| Compound | Symmetry | Method | Result |
|---|---|---|---|
| Sc3PdSi3 | C2/m, No. 12 | DFT (r2SCAN) | average partial charge on scandium by Bader partitioning 1.52 e; average partial charge on palladium by Bader partitioning -1.20 e; average partial charge on silicon by Bader partitioning -1.12 e |
| Na3Y2InO6 | C2/m, No. 12 | DFT (r2SCAN) | average partial charge on sodium by Bader partitioning 0.86 e; average partial charge on yttrium by Bader partitioning 2.16 e; average partial charge on indium by Bader partitioning 1.85 e; average partial charge on oxygen by Bader partitioning -1.46 e |
| Tm5In3 | P6_3/mcm, No. 193 | DFT (r2SCAN) | average partial charge on thulium by Bader partitioning 1.22 e; average partial charge on indium by Bader partitioning -2.03 e |
| Hf4NbAl3 | P4/mmm, No. 123 | DFT (r2SCAN) | average partial charge on hafnium by Bader partitioning 0.78 e; average partial charge on niobium by Bader partitioning -0.71 e; average partial charge on aluminum by Bader partitioning -0.80 e |
| La5Ir4Sn10 | P4/mbm | DFT (r2SCAN) | average partial charge on lanthanum by Bader partitioning 1.48 e; average partial charge on iridium by Bader partitioning -1.46 e; average partial charge on tin by Bader partitioning -0.16 e |
| Pb2Np3S8 | C2/m, No. 12 | r²SCAN+rVV10 | average partial charge on lead by Bader partitioning 1.18 e; average partial charge on neptunium by Bader partitioning 2.04 e; average partial charge on sulfur by Bader partitioning -1.06 e |
| K3YU2O9 | P-3m1, No. 164 | DFT (r2SCAN) | average partial charge on potassium by Bader partitioning 0.86 e; average partial charge on yttrium by Bader partitioning 2.26 e; average partial charge on uranium by Bader partitioning 2.98 e; average partial charge on oxygen by Bader partitioning -1.20 e |
| Nb2VPt | P4_2/mmc, No. 131 | DFT (r2SCAN) | average partial charge on niobium by Bader partitioning 0.73 e; average partial charge on vanadium by Bader partitioning 0.71 e; average partial charge on platinum by Bader partitioning -2.18 e |
| Ba2CrH6 | Fm-3m, No. 225 | DFT (r2SCAN) | average partial charge on barium by Bader partitioning 1.39 e; average partial charge on chromium by Bader partitioning 1.07 e; average partial charge on hydrogen by Bader partitioning -0.64 e |
| SrWON2 | P1, No. 1 | DFT (r2SCAN) | average partial charge on strontium by Bader partitioning 1.59 e; average partial charge on tungsten by Bader partitioning 2.69 e; average partial charge on oxygen by Bader partitioning -1.32 e; average partial charge on nitrogen by Bader partitioning -1.48 e |
| Mg2Pt9Ga | P4/mmm, No. 123 | DFT (r2SCAN) | average partial charge on magnesium by Bader partitioning 1.66 e; average partial charge on platinum by Bader partitioning -0.48 e; average partial charge on gallium by Bader partitioning 0.99 e |
| BaCa2BiAs | P4mm, No. 99 | r²SCAN+rVV10 | average partial charge on barium by Bader partitioning 1.34 e; average partial charge on calcium by Bader partitioning 1.38 e; average partial charge on bismuth by Bader partitioning -2.01 e; average partial charge on arsenic by Bader partitioning -2.08 e |
| Zr2RhPt | Amm2 | DFT (r2SCAN) | average partial charge on zirconium by Bader partitioning 1.69 e; average partial charge on rhodium by Bader partitioning -1.54 e; average partial charge on platinum by Bader partitioning -1.84 e |
| cubic N2O4 | Im-3 | r²SCAN+rVV10 | average partial charge on nitrogen by Bader partitioning 0.76 e; average partial charge on oxygen by Bader partitioning -0.38 e |
| Na2Li8U11W2O44 | P-1, No. 2 | DFT (r2SCAN) | average partial charge on sodium by Bader partitioning 0.92 e; average partial charge on lithium by Bader partitioning 0.92 e; average partial charge on uranium by Bader partitioning 3.02 e; average partial charge on tungsten by Bader partitioning 3.07 e; average partial charge on oxygen by Bader partitioning -1.10 e |
| CrMn2Si6 | C222 | DFT (r2SCAN) | average partial charge on chromium by Bader partitioning 0.44 e; average partial charge on manganese by Bader partitioning 0.17 e; average partial charge on silicon by Bader partitioning -0.13 e |